Computed values

Task: estimate the hybrid DFT (HSE06) result for MnFeAgAl3 [I4/mmm] (remark: doubtful).
Answer: energy of mixing from Fe2AgAl3 and Mn2AgAl3 in the P4/mmm structure -52.28 meV/atom